Calculated properties

Within RPBE on rescaled r2SCAN geometries, a free-standing (101) slab, 0.75 nm thick, of CuAl2 (copper dialuminide) (I4/mcm) (12 atomic layers, both faces Al-terminated and cut 0.34 Å above the next Cu layer, with 4.3 Cl atoms/nm² adsorbed in an ordered layer on the top face) (remark: this method missed its lab check on elements' work functions) is found to have a (Φ_top + Φ_bottom)/2 of 4.54 eV.

Within r2SCAN+rVV10, initially bare Ag(111), after adsorbing 1.2 N per nm² (0.86 nm² cell) (remark: this method missed its lab check on level shifts) is found to have a work function of 4.85 eV and a change in surface work function compared with the surface before modification of 0.35 eV.

Within r²SCAN, a free-standing 3.09 nm thick (010) film of TiSi2 (Fddd) (with a the shortest axis and c the longest, 45 atomic layers, both faces Si-terminated and cut 0.72 Å above the next Ti layer) (remark: this method missed its lab check on elements' work functions) is found to have a work function of 4.53 eV.